Simulation summary

polar orthorhombic HfO₂ (space group 29) with cation-site Ca at 3.12% and compensating O vacancies on 1.56% of the O sublattice, biaxially strained (+2%) (111) film, one Hf₃₁CaO₆₃ special quasi-random supercell, monodomain state, direction 1 the long axis and direction 3 the polar axis, with P measured from fluorite by r2SCAN+rVV10 (remark: not checked against measurements) → elastic constant C44 84 GPa, elastic constant C55 70 GPa, elastic constant C66 109 GPa
intermetallic ZrRhGa (P6̄2m), r2SCAN-relaxed structure by HSE06 + Boltzmann transport with a constant mean free path (remark: the same calculation in r2SCAN missed its lab check; so anisotropic that a polycrystal's value can lie far from the mean) → apparent carrier conc. n_Hall at 295 K (from magnitude of avg. R_H) 4.09 ×10²² cm⁻³, Hall-effect mobility at 295 K per nm of carrier mean free path 0.844 cm²/Vs
the reaction CCCC* → CCC* + C* on Mo(321) by harmonic transition-state theory on optB88-vdW//rev-vdW-DF2 (remark: the same calculation in rev-vdW-DF2 missed its lab check on barriers; the saddle has no imaginary mode on a rigid slab) → log10 of the forward rate coefficient in s⁻¹ at 200 °C 2.9, log10 of the forward rate coefficient in s⁻¹ at 300 °C 4.6, log10 of the forward rate coefficient in s⁻¹ at 400 °C 5.8, log10 of the backward rate constant in site⁻¹ s⁻¹ at 300 °C and unit coverages 2.2
gas-phase dissociation SiEt(NMe2)⁻ → Si(NMe2)⁻ + C2H5 by ωB97M-V//ωB97X-D3(BJ) (remark: not checked against measurements; a ground state's spin is unsure; more diffuse functions might bind the anion more; the ion is at best metastable) → reaction energy for dissociation at 0 K 2.71 eV
reduced-density amorphous InGaZnO₄ (ρ = 5.53 g cm⁻³), In atom (bonded to 5 O; 3.77 Å from the defect) at interstitial H (charge -1; as a hydroxyl; nearest metals Ga at 2.4 Å, In at 2.6 Å, In at 2.8 Å, Ga at 2.8 Å and In at 2.8 Å) by LAK on r2SCAN geometries (remark: such values missed their lab check, which had only other elements; a learned potential made the glass; the structure isn't a minimum in HSE06; metals trap two of the electrons, and in HSE06 such forms are almost never as stable as charge +1; includes a lasting rearrangement of the glass) → C_Q(¹¹⁵In) -292 MHz
one In atom on substrate-free graphene with a V_6 hole (one C6 ring removed) and one H attached to each of its 6 rim atoms by r2SCAN+rVV10 (remark: this method missed its lab check) → binding strength at the deepest site, measured from the isolated atom (positive if bound) 1.06 eV, relative energy of the permeation transition state (reference: isolated atom) 1.28 eV, adsorption energy at the most stable site relative to bulk In, negative if more stable than the bulk 1.58 eV, energy at the through-sheet saddle point with respect to bulk indium 3.92 eV, most favourable site energy, adatom on the perfect sheet taken as zero -0.12 eV, E_TS for penetration vs. adatom on the pristine sheet 2.22 eV
CHOH on the mixed aluminum/scandium-terminated Al₃Sc (111) surface by rev-vdW-DF2 → net Bader charge of the adsorbate -1.39 e, ΔΦ upon adsorption (1 adsorbate per 1.16 nm²) -0.28 eV, highest harmonic vibrational frequency of the adsorbate 3555 cm^-1
AlH₂Cl adsorbed on the (110) facet of Al₃Ti with Al as the terminating layer by rev-vdW-DF2 (remark: this method missed its lab check) → adsorption energy ΔE_ads (exothermic negative) -1.89 eV, formation energy, ΔE_form, using solid Al, HCl gas and H₂ gas as references -2.07 eV
reaction [Fe(H₂O)₆]³⁺ + C₆H₅O₃⁻ ⇌ [Fe(C₆H₅O₃)(H₂O)₄]²⁺ + 2 H₂O in aqueous solution, ligand, in any protonation state: maltolate by r2SCAN-D4/SMD//B3LYP-D4 with 12 explicit outer waters (remark: the same calculation in ωB97M-V/SMD missed its lab check; the method's mean absolute error on like measurements is 1.9 log units) → log10 of the stability constant at 25 °C 14.6
amorphous Al₂O₃ film surface with an areal OH density of 7.2/nm², reaction butanal → C4H7O* + H* (as an enolate), 1.11 nm² surface unit cell by HSE06-D3(BJ)//r2SCAN+rVV10 (remark: r2SCAN+rVV10 missed its lab check on barriers; one patch of a glass that a learned potential made; the slab has a lower form) → apparent activation energy relative to the separated reactants -0.09 eV
the reaction CH* → C* + H* on Al-terminated Al3Ta(110) by harmonic transition-state theory on rev-vdW-DF2 (remark: this method missed its lab check on barriers) → log10 of the forward rate coefficient in s⁻¹ at 200 °C -4.7, log10 of the forward rate coefficient in s⁻¹ at 300 °C -1.5, log10 of the forward rate coefficient in s⁻¹ at 400 °C 0.7, log10 of the backward rate constant in site⁻¹ s⁻¹ at 300 °C and unit coverages 8.2
Ti(CH3CH(CH3)O)4 adsorbed on Si-terminated C54-TiSi2(111) precovered with 8.8 Si per nm², 1.82 nm² surface supercell by optB88-vdW//rev-vdW-DF2 (remark: the same calculation in rev-vdW-DF2 missed its lab check on clean surfaces; the search may have missed a lower arrangement of the layer; it binds differently on the clean surface) → change in adsorbate binding energy from the clean surface (positive = weakened, negative = strengthened) 0.11 eV
ring opening of Si(OH)₂O(SiH₂O) (a cluster model for strained SiO₂) by HF in water at the Si–O bond of Si(OH)₂-O, 3 additional explicit H₂O, etchant at 1 mol L⁻¹, associative reaction path by DLPNO-CCSD(T)/CBS//B3LYP-D4 plus ωB97M-V/SMD solvation (remark: this method missed its lab check) → complexation free energy at 25 °C (reactant complex minus separated reactants) 19.8 kJ/mol, relative Gibbs energy of TS1 (Si-F formation, 25 °C, separated reactants taken as zero) 36.7 kJ/mol, G_rel of the intermediate (adduct, 25 °C, separated reactants as reference) -13.3 kJ/mol, ΔG_PC relative to isolated reactants (T = 25 °C) -107.1 kJ/mol
bond scission in CH₃* yielding CH₂* + H* on Si-terminated TiSi(210) (axes chosen so that b < c < a) by optB88-vdW//rev-vdW-DF2 (remark: the same calculation in rev-vdW-DF2 missed its lab check) → activation energy from the adsorbed reactant 0.91 eV
amorphous In-Zn oxide (In:Zn = 1:3), In atom (bonded to 5 O; to 6 O without the defect; 2.32 Å from the defect) at an O vacancy holding one H (charge +1; as H on metal; the missing O was bonded to 1 In and 3 Zn; nearest metals Zn at 1.9 Å, Zn at 2.0 Å, In at 2.3 Å, Zn at 2.4 Å and Zn at 3.1 Å) by r²SCAN (remark: such values missed their lab check, which had only other elements; a learned potential made the glass) → C_Q(¹¹⁵In) 202 MHz, η_Q 0.75
c-Si, N–vacancy defect pair (NSi–VSi), μ_tot(q = 0) = 1 μB, μ_tot(q = -1) = 0 μB by r²SCAN (remark: the spin is unsure; such energies were too low in their lab check) → vertical optical ionization energy, electron to the conduction band, initial charge state -1 0.43 eV, E_em^vert (h⁺ capture, initial q = -1) 0.35 eV
hydroxylated m-HfO₂(1̄11) slab with 2.3 singly coordinated and 2.3 bridge-bonded OH groups per nm² of surface, surface O atom (bonded to 2 Hf, and to Zr of the adsorbate; 0.6 Å below the adsorbate-free surface's top heavy atom) beside the adsorbed product of the step O-H* + ZrCl4 → O-ZrCl3* + HCl, coverage 0.76 × 10¹⁴ cm⁻² by PBEsol ΔSCF on r2SCAN+rVV10 geometries (remark: its lab check passed, but had no case like this; the product may have lower forms) → O 1s BE (vs. E_vac of the adsorbate-free surface, one-point calibration to experiment) 535.21 eV, O 1s core-level shift with respect to the substrate line -0.14 eV
bulk NiCl2 (R-3m), etch reaction NiCl2(s) + 2 CNCH3(g) → NiCl2(CNCH3)2(g) by r2SCAN+rVV10 (remark: another spin state is close in energy) → overall reaction energy per atom removed -0.22 eV
Ge₄Se₃S (P1̄), F incorporated on the Se sublattice (FSe), ordered alloy, Wyckoff position 2i, coordinated by 3 Ge at an average distance of 2.57 Å by HSE → closest fluorine–germanium distance, charge state +1 1.83 Å, displacement of F from the lattice site in charge state +1 0.62 Å, closest fluorine–germanium distance, charge state -1 1.82 Å, displacement of F from the lattice site in charge state -1 1.04 Å
gaseous Ru(EtCp), name: (ethylcyclopentadienyl)ruthenium by CCSD(T)//ωB97X-D3(BJ) → ionisation energy (vertical) 5.48 eV
reaction cyclo[CH(SiCl2)CHCHCHCH]* → cyclo[CH(SiCl)CHCHCHCH]* + Cl* on Ni/Si-terminated NiSi(010) (axes b < a < c) by optB88-vdW//rev-vdW-DF2 (remark: not checked against measurements) → Δ_rE for separately adsorbed species -0.18 eV
periodic (001) heterostructure of rutile-structured TiO₂ and HfO₂, 3 and 1 cation planes in turn, stress-free, space group Imma, the ideal rutile cell's axes a ≤ b, single domain at 0 K and fixed strain by r2SCAN+rVV10 with PBEsol's Born charges and ε∞ (remark: this method missed its lab check; undoped rutile TiO2 comes out much too soft) → average static permittivity ⟨ε_s⟩ 130, ε_⊥(ω = 0) normal to the layers 256, ε_s along a 66.9, zero-frequency dielectric constant for E ∥ b 66.9, static permittivity ε_c 256
adsorbed SiCl on the (0001) surface of ruthenium, 1.02 nm² surface supercell by rev-vdW-DF2 → integral formation energy per adsorbate at 10.8 nm⁻² coverage, vs. SiH₄(g), HCl(g) and H₂(g) -2.20 eV
bare W(110), reaction OctSH → C8H17S* + H* (by S-H scission; OctSH = 1-octanethiol), 1.48 nm² cell by r2SCAN+rVV10 (remark: this method missed its lab check on barriers; crowded by its periodic images) → reaction barrier from the adsorbed state 0.26 eV, apparent activation energy relative to the separated reactants -2.35 eV